Simulation summary

Q: What does DFT-PBEsol give for the (11-20) facet of ZrTi<sub>2</sub>VN<sub>4</sub> (space group R-3m) (7.5 Å film)?
A: The WF is 3.16 eV.

Task: estimate the DFT-PBEsol result for the (110) facet of Sc<sub>4</sub>TiSb<sub>5</sub> (space group I4/mmm) (11.5 Å film).
Answer: WF 4.19 eV